compound; symmetry; case; functional; remark; result
In6P5As; Cm; -; GFN1-xTB (tight binding); -; frequency of the lowest Γ-point optical mode (negative values denote imaginary frequencies) 34.27 cm^-1
spinel CdY2S4; Fd-3m; -; PBEsol; doubtful; "average ε∞ 6.449; long-wavelength refractive index n∞ averaged over polarisation directions 2.539"
InCuC2O6; R-3; -; PBE; -; "lattice parameter a 4.850 angstrom; lattice constant c 16.09 angstrom; crystal density 4.534 g/cm3; average nearest-neighbor distance 1.487 angstrom; minimum first-shell coordination distance d_min of In 2.203 angstrom; maximum first-shell bond length around indium 2.203 angstrom"
PbGe2Te3; P-3m1; -; WC; -; calculated band gap 0.49 eV
ScSbSe2Te; -; nanosheet, +0.5% in-plane biaxial strain; PBE; without LO-TO splitting; highest Γ-point phonon frequency 248 cm^-1
ZrSiC2; Cm; at 6 GPa; PBE; doubtful: the gap is so narrow that the bands may be inverted; CBM effective mass 1.90 mₑ
NdLaO3; P3m1; -; PBEsol0; -; largest on-site spin moment 2.821 μB
MnAgKS2; I-4m2; -; PBE; "not the ground state; doubtful: it includes the strain energy of another functional's geometry"; formation energy per atom -0.61 eV per atom